According to HSE, a S$_{\mathrm{P}}$ center (next to 4 Al) in ordered Ga$_{0.5}$Al$_{0.5}$P$_{0.5}$Sb$_{0.5}$ in P$\bar{4}$m2 (on 1 of 8 sublattice sites) has a ΔE$_{sub}$ of 0.48 eV.
According to r²SCAN, a H$_{\mathrm{N}}$ center in NTi$_{2}$Zn in P6$_{3}$/mmc (on 1 of 8 sublattice sites) has a ΔE$_{sub}$ of 4.30 eV.